Q: What does r2SCAN give for the Au₂Bi/AlN (0001) interface?
A: The γ_int is 1.35 J m⁻².

Q: What does r2SCAN give for the Nb₃In/6H-SiC (0001) interface?
A: The γ_int is 1.35 J m⁻².

Q: What does r2SCAN give for the Cr₃Si/GaAs (001) interface?
A: The γ_int is 2.12 J m⁻².

Task: estimate the r2SCAN result for the Ag₃Sb/β-Ga₂O₃ (001) interface.
Answer: γ_int 1.43 J m⁻²